First-principles data

Compound & Space group & Case & Theory & Remark & κL ∥ a (within one 100 nm grain) [W m⁻¹ K⁻¹] & κL along b in a single 100 nm grain [W m⁻¹ K⁻¹] & Lattice thermal conductivity along the c axis within a single 100 nm grain [W m⁻¹ K⁻¹] \\
\hline
rutile ZnF2 & P42/mnm & at 300 K & r2SCAN meta-GGA & - & 5.6 & 5.6 & 7.5 \\
AgIn5Se8 & P-42m, No. 111 & at 600 kelvin & r²SCAN+rVV10 & - & 0.89 & 0.89 & 0.33 \\
RaAc2PtO5 & P4/mbm, No. 127 & at 300 kelvin & r2SCAN meta-GGA & - & 2.2 & 2.2 & 2.1 \\
InP4N7 & Pmn21 & at 600 K & r2SCAN meta-GGA & - & 2.6 & 4.1 & 3.6 \\
RbPdAlF6 & Pnma, No. 62 & at 300 kelvin & r2SCAN meta-GGA & - & 0.73 & 1.7 & 0.74 \\
La2MnAgAs2O2 & P-4m2 & at 600 K & r2SCAN meta-GGA & metallic, and in good metals electrons carry most of the heat; the lattice part leaves out scattering by electrons, so may be too high & 1.8 & 1.8 & 0.45 \\
AgInS2 & R-3m, No. 166 & at 300 kelvin & r2SCAN meta-GGA & - & 2.8 & 2.8 & 3.7 \\
CaMnP2O7 & P-1, No. 2 & at 600 kelvin & r²SCAN+U & - & 1.5 & 1.3 & 1.6 \\
SnSiS3 & P21/c, No. 14 & at 300 kelvin & r²SCAN+rVV10 & - & 0.53 & 0.78 & 1.7 \\
ordered BeTe0.5Se0.5 & P-4m2, No. 115 & at 300 kelvin & r2SCAN meta-GGA & - & 21 & 21 & 15 \\
α-NaMnO2 & - & at 300 kelvin & r²SCAN+U & - & 6.3 & 22 & 4.2 \\
BeZnSi2As4 & I-4, No. 82 & at 600 kelvin & r2SCAN meta-GGA & - & 7.2 & 7.2 & 5.9 \\
ordered BeSn0.5Si0.5P2 & I-4, No. 82 & at 300 kelvin & r2SCAN meta-GGA & - & 13 & 13 & 9.4 \\
RbLuO2 & R-3m & at 300 K & r2SCAN meta-GGA & - & 8.4 & 8.4 & 3.6 \\
Y2PdO4 & Pbca, No. 61 & at 300 kelvin & r2SCAN meta-GGA & - & 6.9 & 8.3 & 3.7 \\
CsGa3S5 & P21/c & at 600 K & r²SCAN+rVV10 & - & 0.33 & 0.55 & 0.66 \\
CuGaTe2 & R3m, No. 160 & at 300 kelvin & r²SCAN+rVV10 & metallic, and in good metals electrons carry most of the heat; the lattice part leaves out scattering by electrons, so may be too high & 5.2 & 5.2 & 4.1 \\
TlSbO2 & C2/c, No. 15 & at 300 kelvin & r²SCAN+rVV10 & - & 2.0 & 0.67 & 2.7 \\
Sr2NCl & R-3m, No. 166 & at 600 kelvin & r2SCAN meta-GGA & - & 2.1 & 2.1 & 0.99 \\
La4N2S3 & Pnnm, No. 58 & at 300 kelvin & r2SCAN meta-GGA & - & 1.5 & 1.5 & 4.6 \\
perovskite TbCrO3 & - & at 300 kelvin & r²SCAN+U & - & 5.3 & 5.2 & 5.0 \\
matlockite-type BaHBr & - & at 600 kelvin & r²SCAN+rVV10 & - & 1.5 & 1.5 & 1.0 \\
AgIn3As2S2 & P-4m2, No. 115 & at 600 kelvin & r²SCAN+rVV10 & - & 0.88 & 0.88 & 0.28 \\
TbBi2O4I & P4/mmm, No. 123 & at 300 kelvin & r2SCAN meta-GGA & - & 6.0 & 6.0 & 0.80 \\
MnFe3Te4 & Cm, No. 8 & at 300 kelvin & r2SCAN meta-GGA & - & 1.5 & 1.5 & 1.7 \\
Mg6NiMnO8 & P4/mmm, No. 123 & at 300 kelvin & r²SCAN+U & - & 14 & 14 & 8.0 \\
ordered GeSe0.875S0.125 & P-1, No. 2 & at 300 kelvin & r²SCAN+rVV10 & - & 4.2 & 4.2 & 1.3 \\
Sr2Mg(BO3)2 & C2/m, No. 12 & at 600 kelvin & r2SCAN meta-GGA & - & 2.3 & 2.4 & 1.8 \\
Ca2MnAs2 & Ibam, No. 72 & at 600 kelvin & r2SCAN meta-GGA & - & 1.3 & 0.93 & 1.7 \\
LaEuI4 & C2/c, No. 15 & at 600 kelvin & r²SCAN+rVV10 & - & 0.46 & 0.29 & 0.41 \\
kieserite-type NiSeO4·H2O & - & at 300 kelvin & r²SCAN+U & - & 3.9 & 3.4 & 2.3 \\
Cu2CdIn2Se5 & Cm & at 300 K & r²SCAN+rVV10 & - & 1.9 & 2.5 & 1.9 \\